Simulation summary

[Au(OH)3(H2O)] in water, singlet square-planar complex
functional: B3LYP-D4/C-PCM with 12 explicit outer waters
average Au–OH bond length: 1.992 Å
average Au–O distance to the coordinated water molecules: 2.053 Å
average number of HBs donated to the outer solvating waters: 4.7
mean number of H-bonds accepted by the solute from the outer waters: 5.3